Calculations on Nb₂Se (space group C2/m) with r²SCAN yield a hyperbolic window width ΔE of 0.00 eV, a C* of 3, a L* colour parameter of 77.4, a CIELAB red–green component of 0.00, a CIE 1976 colour parameter b* of 3 and a plasma energy (minimum over polarisation directions) of 2.14 eV. With r2SCAN, from the optical spectrum, we obtain for Tb₄FeGa₁₂ (space group Im-3m) a conduction-electron plasma energy of 4.08 eV. With a thermal average over PBEsol's bands (fitted to HSE06's), we obtain for MgIn₂SnO₆ (space group R3) (carriers: holes) a m*h,cond (HSE06 bands) of 2.738 m₀. With r2SCAN+rVV10, we obtain for Pd3P2S8 (space group P-3m1) a net spin moment of 0.00 Bohr magnetons per atom. Calculations on Pr2Ni (space group C2/m) with r²SCAN (remark: 4f levels left out) yield a calculated electronic band gap of 0.00 eV. With r²SCAN, we obtain for the CoAl₆ (111) surface (space group Cmcm) (spin-paired calculation) a work function φ of 4.16 eV. With AMSET without the carriers' screening of phonons (r2SCAN's bands fitted to HSE06's, with spin-orbit coupling), we obtain for Sc2GeI2 (space group R-3m) a μp at 900 K from AMSET of 16 cm² V⁻¹ s⁻¹, a p-type PF_max (AMSET, 900 K) of 10.2 μW/(cm K²), a Seebeck coefficient calculated with AMSET at 900 K and a hole concentration of 10¹⁹ cm⁻³ of -65 uV/K, a peak p-type ZT at 900 K with an assumed lattice thermal conductivity of 0.39, an AMSET hole mobility along the second-best axis at 900 K of 23 cm² V⁻¹ s⁻¹ and a 1/τ_POP (holes, pure crystal, 900 K) of 150.5 per ps. With r2SCAN+rVV10, we obtain for Ag₂GeTe₂S (space group Cmc2₁) a net spin moment of 0.00 Bohr magnetons per atom. Calculations on rhombohedral aluminum carbide (space group R-3m) with derived from first-order quasi-harmonic phonons in HSE06 (with r2SCAN's k-mesh correction) yield a HSE06-calculated strength of the thermoelastic relaxation at 300 K of 6.03 parts per thousand. With r²SCAN, we obtain for the HfMnSi (013) surface (space group Pnma) a specific surface energy of 2.25 J m⁻². With r2SCAN+rVV10, we obtain for the Sn₄SbTe₃ (100) surface (space group I4/mmm) a specific surface energy of 0.40 J m⁻². Calculations on Hg3BeTe4 (space group I-42m) (temperature: 600, bands: hse06, carriers: holes, doping: 19) with AMSET without the carriers' screening of phonons (r2SCAN's bands fitted to HSE06's, with spin-orbit coupling) yield a μp at 600 K from AMSET of 30 cm² V⁻¹ s⁻¹, an AMSET hole mobility along the second-best axis at 600 K of 28 cm² V⁻¹ s⁻¹, a ratio of POP to total scattering rate for holes in the pristine crystal at T = 600 K of 95 %, a 1/τ_POP (holes, pure crystal, 600 K) of 118.3 per ps, an AMSET-calculated mobility at 600 K for a hole concentration of 10¹⁹ cm⁻³ of 27 cm² V⁻¹ s⁻¹ and a hole conductivity σp from AMSET (10¹⁹ holes/cm³, 600 K) of 44 S/cm.